Simulation summary

Sn2CSi5 (Cmm2), at 2 GPa
functional: GGA-PBEsol
calculated bandgap energy: 0.00 eV